Calculated properties

Y4PtAl [F-43m, #216] / r2SCAN / number of electrons outside the atoms per formula unit: 0.19
Zr4IrCu [P4/mmm] / r2SCAN / number of electrons outside the atoms per formula unit: 0.26
KRhP [P4/nmm, #129] / r2SCAN+rVV10 / number of electrons outside the atoms per formula unit: 0.04
Ti8FeCu3 [P4/mmm, #123] / r2SCAN / number of electrons outside the atoms per formula unit: 0.59